Simulation summary

We ran r²SCAN+rVV10 on a surface Si atom (bonded to 3 Si, and to O of the adsorbate; 2.0 Å below the adsorbate-free surface's top heavy atom) beside reacted N2O (turned into CH3N2O (with CH3 from the slab, on Si)) on Si(111), with one CH3 on each top Si atom (coverage 0.87 per nm²) (remark: other products may be lower) and found that its min. Si-Si bond distance is 2.34 angstrom, its longest Si–Si bond length is 2.36 angstrom and its length of the Si-O bond to the adsorbed species is 1.72 angstrom.